Calculated properties

Within LAK on r²SCAN geometries, a Ga atom (bonded to 4 O; 3.79 Å from the defect) at an O vacancy holding one H (charge -1; as H on metal; the missing O was bonded to 3 Ga; nearest metals Ga at 1.4 Å, Ga at 1.7 Å, Ga at 2.1 Å, Ga at 3.1 Å and Ga at 3.5 Å) in amorphous Ga2O3 (remark: such values missed their lab check; a learned potential made the glass; metals trap two of the electrons) is found to have a C_Q(⁷¹Ga) of 14.3 MHz.